Simulation summary

Calculations on yttrium vacancy migration in wakefieldite (yttrium orthovanadate) (ion charge: 3, path: the easiest) with HSE06 on a learned potential's paths yield a barrier height for migration of 2.40 eV.
Calculations on Au_i diffusion in polar orthorhombic hafnium oxide (q = +3) with r2SCAN (remark: this method missed its lab check) yield an activation energy for migration along [0 0 1] of 1.91 eV.
Calculations on As migration by the interstitial mechanism in SiC (4H, charge +1, unpaired electrons: 2) with HSE06 (remark: If the spin changes on the way, to 0 unpaired electrons, the barrier in HSE06 could be as low as 3.06 eV; this method missed its lab check) yield a migration energy barrier Em within the (0 0 1) plane of 3.19 eV.
With RPA+ on r²SCAN's orbitals, we obtain for H migration by the interstitial mechanism in WS2 (bulk 2H, charge -1) (remark: r2SCAN's barrier changed by -0.10 eV from the smaller supercell to the larger, so it may not be converged in the cell's size; this method missed its lab check) a migration energy barrier Em within the (0 0 1) plane of 0.47 eV.
Calculations on O migration by the vacancy mechanism in ZnO (wurtzite, charge +2) with HSE06 (remark: not checked against measurements) yield a hopping barrier ΔEm for the second-shortest site-to-site jump (3.24 Å) of 1.34 eV.
Calculations on Au_i diffusion in zinc-blende boron arsenide (q = -1) with RPA+ on HSE06's orbitals (remark: HSE06's own value at that k-point differs by 0.37 eV from that with the cell's usual sampling, so the defect's levels disperse or its state differs; this method missed its lab check) yield a migration energy barrier Em within the (1 1 -1) plane of 1.72 eV.
Calculations on Na migration by the interstitial mechanism in GaP [F-43m] (zinc-blende, charge +1) with r2SCAN yield a barrier to long-range migration in three dimensions of 1.13 eV.
Calculations on O migration by the vacancy mechanism in La2BiO2 [I4/mmm] (path: the easiest) with r²SCAN on a learned potential's paths yield a barrier height for migration of 0.93 eV.
Calculations on Br_i diffusion in cadmium telluride (q = +1) with RPA+ on r²SCAN's orbitals (remark: this method missed its lab check) yield an E_mig for diffusion in three dimensions of 0.53 eV.
Calculations on Si_i diffusion in bulk 2H-molybdenum disulfide [P63/mmc] (q = +2) with r2SCAN yield a 2D migration barrier in the (0 0 1) plane of 1.31 eV and an upper bound for the barrier height of long-range 3-D migration of 4.06 eV.
With RPA+ on r²SCAN's orbitals, we obtain for Fe_i diffusion in θ-alumina (q = +3, unpaired electrons: 5) (remark: this method missed its lab check) an activation energy for migration along [0 1 0] of 0.55 eV.
Calculations on Ni_i diffusion in gallium antimonide (q = 0) with r2SCAN yield a barrier to long-range migration in three dimensions of 0.46 eV.
With r2SCAN, we obtain for Ni_i diffusion in zinc-blende boron nitride (q = +2, unpaired electrons: 2) (remark: this method missed its lab check) an E_mig for diffusion in three dimensions of 1.27 eV.
Calculations on migration of the Zr_In–V_In pair in indium phosphide (q = -2) with r2SCAN yield a barrier to long-range migration in three dimensions of 1.63 eV and a peak energy of the highest guest-atom jump of 0.80 eV.
Calculations on Ru migration by the interstitial mechanism in HfSiO4 [I41/amd] (zircon-type, charge +1, unpaired electrons: 1) with r2SCAN (remark: If the spin changes on the way, to 3 unpaired electrons, the barrier in r2SCAN could be as low as 1.05 eV; If the spin changes on the way, to 3 unpaired electrons, the barrier in HSE06 could be as low as 1.08 eV) yield a migration barrier Em in the [0 0 1] direction of 1.40 eV and an upper bound for the barrier height of long-range 3-D migration of 3.24 eV.
With r²SCAN on a learned potential's paths, we obtain for S migration by the vacancy mechanism in Sc2S3 [Fddd] (charge: -2, path: the easiest) a barrier height for migration of 1.67 eV.
Calculations on Ag_i diffusion in ordered crystalline IGZO (q = +1) with r2SCAN (remark: this method missed its lab check) yield an activation energy for migration along [0 1 0] of 0.38 eV.
With HSE06, we obtain for Al_i diffusion in anatase titanium dioxide [I41/amd] (q = +3) a barrier to long-range migration in three dimensions of 1.11 eV.
With r²SCAN on a learned potential's paths, we obtain for S migration by the interstitial mechanism in Zn3BeS4 [I-42m] (path: the easiest) a barrier height for migration of 0.32 eV.
Calculations on Cr_i diffusion in α-quartz silica (q = 0, unpaired electrons: 4) with RPA+ on HSE06's orbitals (remark: r2SCAN's value in the smaller cell, where this and the later corrections are taken, differs from the larger cell's by 0.24 eV; this method missed its lab check) yield an activation energy for migration along [0 0 1] of 1.03 eV.
Calculations on Cd migration by the vacancy mechanism in ZnS [F-43m] (zinc-blende, on Zn's site, paired with a vacancy of Zn, charge -2) with r2SCAN yield a barrier to long-range migration in three dimensions of 1.39 eV and a peak energy of the highest guest-atom jump of 0.76 eV.
With r2SCAN, we obtain for Zn_i diffusion in aluminum arsenide (q = 0) an E_mig for diffusion in three dimensions of 1.04 eV.
With r²SCAN on a learned potential's paths, we obtain for copper vacancy migration in L12 Cu3Al [Pm-3m] (path: the easiest) a barrier height for migration of 0.82 eV.
With r2SCAN, we obtain for oxygen vacancy migration in rutile germanium dioxide (q = +2) (remark: not checked against measurements) a migration barrier for the third-shortest hop (2.87 Å) of 2.87 eV.